Computed values

| Compound | Theory | Remark | Result |
|---|---|---|---|
| an interstitial H2 molecule in amorphous In2O3 | DD-PBE0 | a learned potential made the glass; not checked against measurements | SD of the minimum one-step H2 hopping barrier across sites bordering voids (charge state 0) 0.33 eV |
| an interstitial N2 molecule in amorphous In-Ga oxide (In:Ga = 3:1) | DD-PBE0 | a learned potential made the glass; not checked against measurements; a lower hop is often missed; one hop doesn't show how mobile it is | SD of the minimum one-step N2 hopping barrier across sites bordering voids (charge state 0) 1.01 eV |